{"compound": "Al1 Ta1 Y1", "space_group": "P4/nmm", "method": "r2SCAN", "spectral width of the hyperbolic regime [eV]": 0.00, "⟨ε2^inter⟩ (800–2500 nm)": 33}
{"compound": "Pt4 Sr2 Zn5", "space_group": "Fmmm", "method": "r2SCAN", "spectral width of the hyperbolic regime [eV]": 0.00, "⟨ε2^inter⟩ (800–2500 nm)": 36}
{"compound": "ScIr4B", "space_group": "P6/mmm", "method": "r2SCAN", "spectral width of the hyperbolic regime [eV]": 0.00, "⟨ε2^inter⟩ (800–2500 nm)": 56}
{"compound": "SrCuBi2", "space_group": "I4/mmm", "method": "r²SCAN+rVV10", "spectral width of the hyperbolic regime [eV]": 0.48, "⟨ε2^inter⟩ (800–2500 nm)": 20}
{"compound": "Hf1 Pd5 Zn4", "space_group": "P4/mmm", "method": "r2SCAN", "spectral width of the hyperbolic regime [eV]": 0.00, "⟨ε2^inter⟩ (800–2500 nm)": 35}
{"compound": "In2 Mg4 Sr3", "space_group": "C2/m", "method": "r2SCAN", "spectral width of the hyperbolic regime [eV]": 0.00, "⟨ε2^inter⟩ (800–2500 nm)": 42}
{"compound": "Zr3GeCN", "space_group": "P-3m1", "method": "r2SCAN", "spectral width of the hyperbolic regime [eV]": 0.00, "⟨ε2^inter⟩ (800–2500 nm)": 42}
{"compound": "Ag1 Ga7 La2", "space_group": "P4mm", "method": "r2SCAN", "spectral width of the hyperbolic regime [eV]": 0.00, "⟨ε2^inter⟩ (800–2500 nm)": 50}
{"compound": "Mg2 Pd1 Pt3 Si4", "space_group": "P-4m2", "method": "r2SCAN", "spectral width of the hyperbolic regime [eV]": 0.00, "⟨ε2^inter⟩ (800–2500 nm)": 38}
{"compound": "Ge3 Ni4 Sn1 Y2", "space_group": "P-4m2", "method": "r2SCAN", "spectral width of the hyperbolic regime [eV]": 0.00, "⟨ε2^inter⟩ (800–2500 nm)": 25}
{"compound": "B11 ZrAg", "space_group": "P4/nmm", "method": "r2SCAN", "spectral width of the hyperbolic regime [eV]": 0.00, "⟨ε2^inter⟩ (800–2500 nm)": 35}
{"compound": "Nb5 Sb1 Ta6", "space_group": "Immm", "method": "r2SCAN", "spectral width of the hyperbolic regime [eV]": 0.00, "⟨ε2^inter⟩ (800–2500 nm)": 69}
{"compound": "Ni2 Pd1 Pt3", "space_group": "P4/mmm", "method": "r2SCAN", "spectral width of the hyperbolic regime [eV]": 0.00, "⟨ε2^inter⟩ (800–2500 nm)": 53}
{"compound": "ordered In0.6Ga0.4", "space_group": "C2/c", "method": "r2SCAN", "spectral width of the hyperbolic regime [eV]": 0.00, "⟨ε2^inter⟩ (800–2500 nm)": 85}
{"compound": "In3 Rh2", "space_group": "Immm", "method": "r2SCAN", "spectral width of the hyperbolic regime [eV]": 0.00, "⟨ε2^inter⟩ (800–2500 nm)": 22}
{"compound": "Nb1 V1 W14", "space_group": "Cmmm", "method": "r2SCAN", "spectral width of the hyperbolic regime [eV]": 0.00, "⟨ε2^inter⟩ (800–2500 nm)": 27}